{"formula": "pristine Mo(110)", "case": "H2O adsorbed on a full inhibitor layer of bis(dimethylamino)dimethylsilane (bound by SiMe2(NMe2)2 → SiC6H17N2* + ½ H2; 2.0 per nm²), cell footprint 1.54 nm²", "xc": "r2SCAN+rVV10", "remark": "includes a rearrangement of the surface", "shortest oxygen–molybdenum distance, from the molecule to the surface [Å]": 2.33, "shortest hydrogen–nitrogen distance, from the molecule to the surface [Å]": 1.57, "largest O-H bond stretch on adsorption [%]": 10, "Bader charge of the adsorbate [e]": -0.07}